Computed values

With HSE06 ΔSCF on r²SCAN+rVV10 geometries, we obtain for an Al atom (in C2H6Al; bonded to 2 C, and to 2 O of the surface) of the adsorbed product of the step O-SiMe3* + AlMe3 → O-AlMe2* + SiMe4 (earlier: SiMe3(NMe2) binds at O-H and loses NMe2 as HNMe2) on hydroxylated α-Al2O3(0001), with 15.3 bridging OH per nm² (coverage 0.73 per nm²) (remark: its lab check passed, but had no case like this; the product may have lower forms) a binding energy offset of the aluminum 2p3/2 photoemission peak from the substrate's own peak of -0.25 eV.